Computed values

Compound  Symmetry  Theory  Remark  Energy relative to the composition-weighted average of CaNbGe and CaNbSn in their I4/mmm forms [meV/atom]
orthorhombic ordered CaNbSn₀.₅Ge₀.₅  Cmcm  DFT-HSE06  doubtful: it includes the strain energy of another functional's geometry  18.26